An In atom (bonded to 4 O; to 5 O without the defect; 2.75 Å from the defect) at an O vacancy (charge +2; the missing O was bonded to 2 In, 1 Ga and 1 Zn; nearest metals Zn at 2.5 Å, In at 2.5 Å, Ga at 2.7 Å, In at 2.8 Å and Zn at 3.1 Å) in glassy InGaZnO₄ was studied in r²SCAN (remark: such values missed their lab check, which had only other elements; a learned potential made the glass), where its quadrupole coupling constant C_Q of ¹¹⁵In equals -133 MHz and its electric field gradient asymmetry parameter equals 0.63.